Simulation summary

With DFT-r2SCAN, we obtain for Si-site Ge (Ge_Si) (next to 4 Pd and 2 Pt) in PdPtSi2 in P4mm, no. 99 (site fraction 1/16) (remark: doubtful: it includes the strain energy of another functional's geometry) a substitutional energy of 0.38 eV.
Calculations on a free-standing 2D crystal of ordered In0.5Ga0.5S0.5Se0.5 in R3m, no. 160 (thickness of 4 layers) with PBE0@PBE (remark: doubtful) yield an ionization energy of 5.28 eV.
With DFT-PBE, we obtain for the (110) surface of IrNiCuAl3 in P4mm (8.4 Å film) an average nearest-neighbor distance ⟨dNN⟩ of 2.508 Å, a distance between the top and bottom atomic planes of the slab of 6.662 Å and a separation of the closest pair of atoms of 2.413 Å.
Calculations on the (010) surface of CoGe2Ni in Pmc21, no. 26 (t_film = 11.9 Å) with DFT (LDA) (remark: doubtful: it includes the strain energy of another functional's geometry) yield an E_surf of 2.23 J m-2.